Compound & Space group & System & Method & Mean outward NN displacement Δr around the defect [Å] & Largest displacement magnitude among host-lattice atoms [Å] \\
\hline
trigonal TiNbB$_4$ & P-3m1 & neutral B-site vacancy, 54-atom supercell & r2SCAN & 0.018 & 0.050 \\